DFT results

Crystal; Space group; Functional; Colour parameter L*; a* value; b*; Chroma (C*_ab)
CaNi4Ga6; P-6m2; r2SCAN; 83; -1; 14; 14
Y8Pt3Se4S; R-3m; r2SCAN; 54; 0.00; -5; 5